Computed values

crystal	symmetry	method	ΔE$_f$ [eV/atom]
tetragonal HgGa<sub>2</sub>GeP<sub>4</sub>	I-4, No. 82	r²SCAN	-0.2
YPtZn2	Pnma	r²SCAN	-0.8
O$_3$PbRa	Imma	r²SCAN	-1.8
Ba$_3$Ga$_4$Ge$_2$H$_4$	P3m1	r²SCAN	-0.6
SrPdSnGe2	I4mm	r²SCAN	-0.5
Al$_2$Cl$_8$Sr	C2/c	r2SCAN+rVV10	-2.2
YbCuGa3	C2/m	GGA-PBE	-0.4
B$_4$BaOs$_4$	P4$_2$/n	GGA-PBE	-0.1
Al$_4$MgNiS$_8$	R3m	r²SCAN	-1.2
NO3Br	P212121	r2SCAN+rVV10	-0.1
Na$_5$O$_8$Ti$_3$	F222	r2SCAN+U	-2.6
hexagonal Co$_2$Ge	-	r²SCAN	0.1